The (010) surface of GeSiN2O (Cc) (11.3 Å film) was studied in LDA, where its electron affinity equals 4.4 eV.
The neutral Zr_Rh defect in C16 Zr₂Rh (Rh-rich environment, 24 atoms per supercell) was studied in r2SCAN+D3(BJ)+SOC (remark: doubtful: it includes the strain energy of another functional's geometry), where its formation energy equals 3.8 eV.
The neutral Liᵢ defect in MgH₄O₂Cl₂ (C2/m, no. 12) (36-site supercell) was studied in r2SCAN, where its calculated maximum gap around the Fermi energy equals 5.796 eV and its calculated energy separation between the highest filled and lowest empty states equals 0.000 eV.
Within PBEsol, a (001)-oriented surface of NbH (niobium monohydride) (I4/mmm, no. 139) (film thickness 9.8 Å) is found to have a separation of the film's two opposite outermost atomic planes of 8.026 angstrom and a minimum interatomic distance of 1.864 angstrom.
The (110) surface of CrTi3ZrN5 (I4mm) (6.4 Å film) was studied in SevenNet-l3i5 (machine-learned potential), where its specific surface energy equals 1.2 J/m².
HfZr₃Si₃Ge (Pm, no. 6) was studied in PET-OMAD-S (machine-learned potential), where its heat of formation equals -1.0 eV per atom.
Within PBEsol, a thin (110)-oriented layer of LiRuGa₂ (≈11 Å thick, Ga → Ge substitution at the outermost Ga sites) is found to have a calculated VBM–CBM gap of 0.0 eV.
Within PET-OMat-S+D3(BJ) (machine-learned potential), the Sb_P defect in zincblende indium phosphide (site fraction 1/16) is found to have a substitution energy E_sub of 0.6 eV.
The Pb_B defect (site 3 of 5) in GaB₅P₃As₃ (P3m1, no. 156) (site fraction 1/15) was studied in LAK, where its DOS near EF (about ±0.4 eV) equals 0.063 states/eV per atom.
galena (lead sulfide) was studied in PBE0, where its calculated VBM–CBM gap equals 1.7 eV. Experiment gives it a band gap of 0.41 eV (bulk).
The (100) surface of Ag3Cl2Br (Immm) (4.0 Å film) was studied in PBE, where its specific surface energy equals 0.1 J/m².
A (001)-oriented surface of high-temperature clinoenstatite (magnesium metasilicate) (C2/c, no. 15) (film thickness 9.8 Å) was studied in PBEsol, where its IP equals 6.2 eV.
Within PBE+D3(BJ), a nanosheet of Zr₂Se₃S₃ (Pm, no. 6) (2-layer) is found to have an average nearest-neighbor distance of 2.420 angstrom, a height difference Δz between the highest and lowest atoms of 15.31 angstrom and an avg. interlayer spacing of 9.040 angstrom.
Sb substituting for W in a sheet of WTe2 (1 in 12) was studied in RPBE (remark: doubtful: it includes the strain energy of another functional's geometry), where its substitution energy E_sub equals 2.5 eV.
Within PBEsol, vanadium replacing Ge in SrTiGeO₅ (P2₁/c, no. 14) (site fraction 1/4) is found to have an a of 6.814 angstrom, a unit cell dimension b of 9.062 angstrom, a lattice parameter c of 7.221 angstrom, a ⟨d⟩ from the doped site to its 4 NNs of 1.752 angstrom and a relative variation of the volume per atom of 0.450 %.
The neutral C_N defect in Hf₂CN (R3̄m, no. 166) (28-site supercell) was studied in PBEsol, where its DOS near EF (about ±0.4 eV) equals 0.215 states/eV per atom.
Within PBEsol, the As_Se defect in chalcopyrite copper gallium diselenide (25% As-doped, under +1.2% (001) epitaxial strain) is found to have an a of 5.657 angstrom, a lattice parameter c of 10.94 angstrom, a ⟨d⟩ from the doped site to its 4 NNs of 2.385 angstrom and a relative variation of the volume per atom of -0.103 %.
Within r2SCAN, a (0001)-oriented hexagonal rubidium arsenide surface (film thickness 21.8 Å) is found to have an electron affinity of 1.7 eV.
The (001) surface of CrB-type ScSi (Cmcm) (9.1 Å film) was studied in PBEsol, where its specific surface energy equals 1.6 J/m².
The Ag_Sn defect in PbSnSTe (R3m, no. 160) (site fraction 1/7) was studied in LDA (remark: doubtful), where its substitution energy E_sub equals 1.0 eV.
Within HSE06@PBE, a (110)-oriented zircon-type yttrium arsenate surface (film thickness 10.0 Å) is found to have an electron affinity of 3.4 eV.
Within PBE, Cs₂H₄AsPO₈ (Pm, no. 6) is found to have a mass per unit volume of 3.247 g cm⁻³, an average nearest-neighbor distance of 1.492 angstrom, an a of 5.077 angstrom, a unit cell dimension b of 6.547 angstrom, a lattice parameter c of 8.102 angstrom and a β angle of the conventional unit cell of 106.9 °.
The (11-20) surface of Ge5Si3C2 (R3m) (3.6 Å film) was studied in MACE-MPA-0 (machine-learned potential), where its specific surface energy equals 0.5 J/m².
Within PBE, a (100)-oriented NiAgIn₄ surface (I422, no. 97) (film thickness 13.6 Å) is found to have an E_vac − EF of 3.9 eV.